[r²SCAN+rVV10] Pt2Sr3S7 (space group C2/m), 1 GPa: mean atomic volume = 22 A^3/atom
[PBE+D3(BJ)] ZnHg2S3 (space group C2), lattice fixed to that of Hg2ZnSe3: average nearest-neighbor distance ⟨dNN⟩ = 2.398 angstrom, mean distance between the S site and its first-shell neighbors = 2.420 angstrom
[GGA-PBE] AuCuSn2 (space group Pnnm), -1.5% biaxial strain in the (100) plane: lattice parameter along the a axis = 5.392 angstrom, b-axis lattice constant = 7.300 angstrom, lattice constant c = 4.323 angstrom, density = 9.717 g cm⁻³, average nearest-neighbor distance ⟨dNN⟩ = 2.723 angstrom, shortest Au–neighbor distance in the first coordination shell = 2.696 angstrom
[GGA-PBEsol] ordered Sc0.6In0.4N (space group I4/mmm), (110) plane strained biaxially by +1.5%, remaining dimensions unchanged: calculated lowest direct bandgap = 0.294 eV
[GGA-PBEsol] Ta3Mo2CrN6 (space group P3m1), +0.5% biaxial strain in the (0001) plane: mean atomic volume = 10 A^3/atom
[GGA-PBEsol] Ti2HfCN2 (space group P3m1): mean atomic volume = 10 A^3/atom
[PET-OMat-S (machine-learned potential)] ordered In0.4Al0.6P0.2Sb0.8 (space group R3m): bulk modulus B = 46 GPa
[GGA-PBEsol] AlFeLa2O6 (space group P4/mmm), 10 GPa: mean atomic volume = 10 A^3/atom